- NbVB [I4/mmm], (001) surface, 13.0 Å film: MGGAC theoretical band gap 0.0 eV
- SrTa2O6 [C2/m]: MACE-MPA-0+D3(BJ) (machine-learned potential) formation energy -3.2 eV per atom
- LaB4C4 [P-6m2]: MACE-MPA-0 (machine-learned potential) (remark: doubtful: the cell and its end members may not have kept one structure) energy of mixing from LaC8 and LaB8 in the P6/mmm structure -336.8 meV/atom
- CsIBrF [I4/mmm]: HISS (remark: doubtful: it includes the strain energy of another functional's geometry) energy of mixing from CsI2F and CsBr2F in the P4/mmm structure -14.76 meV/atom
- intermetallic La3Ni4Ga2 [C2/m], Cd substituting for Ga, substitution level 1/6: DFT (LDA) (remark: doubtful: it includes the strain energy of another functional's geometry) substitution energy 1.1 eV
- intermetallic TaNi [P63/mmc]: DFT-r2SCAN density of states within about 0.4 eV of the Fermi level 1.041 states/eV per atom
- Heusler ZrNi2In(110) surface, d_slab = 6.6 Å: vdW-DF-C09 density of states within about 0.2 eV of the Fermi level 0.600 states/eV per atom
- intermetallic MgTaRh2(110) surface [P4/mmm], d_slab = 8.6 Å: DFT-HSE06 work function 4.5 eV
- TaNb2CN2 [P-6m2], Cl substituting for N (next to 3 Nb and 3 Ta), substitution level 1/16: DFT-r2SCAN density of states within about 0.4 eV of the Fermi level 0.295 states/eV per atom
- tin sulfide (Sn2S3) [P21/m]: BEEF-vdW formation energy -0.4 eV per atom; vs lab value: Sn2S3 (Pnma): formation enthalpy = -63 kcal/mol (298 K)
- intermetallic FeRh2In(110) surface [Fm-3m], d_slab = 6.5 Å: DFT-r2SCAN mean distance to the nearest neighbour 2.610 Å, distance between the film's outermost nuclei 4.995 Å, shortest distance between two atoms 2.573 Å
- ordered Cd0.6Hg0.4Te [Cm], neutral Cd on the Hg site, 30-atom supercell: HSE12 theoretical widest gap near the Fermi level 1.174 eV, theoretical gap between filled and empty levels 1.174 eV